Calculated properties

crystal & symmetry & system & functional & remark & result \\
\hline
InGaZnO4 & P2/m & N on O's site next to Sn on In's site, with its cations ordered, in its lowest form at each charge & DD-r2SCAN & the pair may not be bound; not checked against measurements & relaxation volume ΔV_rel of the +1 charge state, Fermi energy at the valence band edge 2.9 Å3; relaxation volume in charge state +1 with the Fermi level at the conduction band minimum 6.6 Å3 \\
α-quartz silicon(IV) oxide & - & pair made of H in an interstitial position and a native O interstitial, in its lowest form at each charge & DFT-r2SCAN & not checked against measurements & ε(+/0) − Ev 1.23 eV; d(ET − EV)/dp, +1/0 level 45 meV/GPa; pressure coefficient of EC − ε(+1/0) 48 meV/GPa \\